Simulation summary

low-density non-crystalline InGaZnO4 (mass density 5.53 g/cm³), H atom (neighbours Zn at 1.67 Å (which has 5 O), Ga at 1.80 Å (4 O), Zn at 2.19 Å (4 O); nearest O at 2.35 and 2.50 Å) at interstitial H (charge -1; as H on metal; nearest metals Zn at 1.7 Å, Ga at 1.8 Å, Zn at 2.2 Å, Ga at 2.9 Å and Ga at 3.1 Å)
functional: r2SCAN
remark: such values missed their lab check, which had only other elements; a learned potential made the glass; usually not the lowest form at this charge
quadrupole coupling C_Q of ²H: 0.073 MHz
field-gradient asymmetry η: 0.19

OH-terminated α-cristobalite SiO2(101) bearing 4.9 single Si–OH groups per square nanometer, Hf atom (in C12H15HfO; bonded to O and 10 C, and to O of the surface) of the adsorbed product of the step O-Hf(MeCp)2(OMe)* + H2O → O-Hf(MeCp)2(OH)* + MeOH (earlier: Hf(MeCp)2Me(OMe) binds at O-H and loses Me as CH4), coverage 0.61 per nm²
functional: HSE06 ΔSCF on r2SCAN+rVV10 geometries
remark: its lab check passed, but had no case like this; its calibration, in a metal, may not carry over; the product may have lower forms; less sure for a transition metal in a compound
core-level Hf 4f7/2 binding energy (from the vacuum level of the adsorbate-free surface, calibrated to one measured line): 21.84 eV

a bilayer of MoSSe (S-Mo-Se from the bottom) on MoSe2 midway between AbA BaB and AbA CbC stacking, sites lettered from the bottom, anions in capitals, strained to a common lattice
functional: LDA
remark: not checked against measurements
energy relative to AbA BaB stacking: 28.17 meV per unit cell
interlayer spacing between the facing atomic planes: 3.121 Å
electrostatic potential step (vacuum above minus below): 590.4 mV

one Au atom on free-standing graphene with a single C vacancy whose 3 rim atoms are replaced by N
functional: RPBE on r2SCAN+rVV10 geometries
remark: the same calculation in r2SCAN+rVV10 missed its lab check
binding energy (at its deepest site, against the free atom, positive if bound): 0.63 eV
energy relative to the free atom (at the transition state for passing through): 2.80 eV
energy relative to an adatom on the pristine sheet (at its deepest site): -0.84 eV
energy relative to an adatom on the pristine sheet (at the transition state for passing through): 2.59 eV

OH-terminated amorphous HfO2 (6.7 OH nm⁻²), C atom (bonded to 2 H and 2 C; one of 4 alike) of intact adsorbed HexSH, coverage 0.84 per nm²
functional: PBEsol ΔSCF on r2SCAN+rVV10 geometries
remark: its lab check passed, but had no case like this; one small patch, and a learned potential made the glass
core-level C 1s binding energy (from the vacuum level of the adsorbate-free surface, calibrated to one measured line): 289.21 eV

BN [P63/mmc], layered hexagonal structure, in tension along [0001], other stresses relaxed
functional: rev-vdW-DF2
true tensile stress (at 15% tensile strain): 2.06 GPa
true tensile stress (at 17.5% tensile strain): 2.07 GPa
true tensile stress (at 20% tensile strain): 2.04 GPa
true tensile stress (at 22.5% tensile strain): 1.98 GPa

NiSi (nickel monosilicide) [Pnma, #62], point defect N(i), most stable site, N next to 2 Si and 3 Ni, N taken from N2 gas
functional: RPBE on rescaled r2SCAN geometries
remark: not checked against measurements
solution energy (without zero-point energy): 2.23 eV
solution energy (with zero-point energy from r2SCAN): 2.27 eV

substrate-free film of 2 cation layers cut parallel to (0001) from a wurtzite-type ZnO crystal (P63mc), 2×2 cell, with 1 × (O²⁻ added on the positive face and O²⁻ taken off on the negative face) per 36 Å² cell, faces named by its polarization as cut
functional: one-shot HSE06 on r2SCAN+rVV10 orbitals and geometries
remark: not checked against measurements; the film left that phase as it relaxed, and what it became depends on the search; the phase may yet survive in DFT; the k-mesh can miss a band edge
ionisation energy (polarization's positive face): 6.58 eV
ionisation energy (polarization's negative face): 6.58 eV
electron affinity (polarization's positive face): 3.33 eV
electron affinity (polarization's negative face): 3.34 eV
calculated band gap (counting any surface states): 3.25 eV

gas-phase reaction In(vinyl)3 → InH(vinyl)2 + C2H2
functional: PBE0-D3(BJ)
remark: not checked against measurements
reaction enthalpy at 298 K: 173.8 kJ/mol
reaction entropy at 298 K and 1 bar: 142 J/(mol K)

the gas-phase ligand exchange Si(CH3)3(N(CH3)2) + Al(CH3)3 → Si(CH3)4 + Al(N(CH3)2)(CH3)2
functional: ωB97M-V//ωB97X-D3(BJ)
Eckart tunneling factor at the highest transition state (100 °C): 1
Eckart tunneling factor at the highest transition state (200 °C): 1
Eckart tunneling factor at the highest transition state (300 °C): 1
Eckart tunneling factor at the highest transition state (400 °C): 1

clean Cu(111) surface, reaction HfCl4 → HfCl3* + Cl* at a full inhibitor layer of butyl(dimethylamino)dimethylsilane (bound by SiMe2(nBu)(NMe2) → SiC8H20N* + ½ H2; 1.3 per nm²), 1.48 nm² cell, gas at 10 Pa
functional: transition-state theory on rev-vdW-DF2//r2SCAN+rVV10
remark: not checked against measurements; from a constrained structure, not a true saddle; the product can fall back, so it assumes a further step that takes 1 s; the top may be a constrained point on the way into the layer; with estimated vibrations
log10 of the net rate per site in s⁻¹, ignoring competing reactions (150 °C): -7.2
log10 of the net rate per site in s⁻¹, ignoring competing reactions (250 °C): -8.2
log10 of the net rate per site in s⁻¹, ignoring competing reactions (350 °C): -8.8

Si(001)-(2×1):Cl with rebonded SB steps, reaction PH3(g) + Cl* → PH2* + HCl(g) (exchange with a surface group; the two bonds swap partners) at a surface Si atom that is rebonded to a step, 4.73 nm² cell
functional: ωB97M-V//r2SCAN+rVV10 with a CCSD(T) cluster correction
remark: not checked against measurements; a higher saddle may lie on the way; the saddle covers only a later part of the step
activation barrier (from the adsorbed state): 1.20 eV
transition-state energy (relative to the separated reactants): 0.84 eV
reverse barrier (from the adsorbed products): 0.30 eV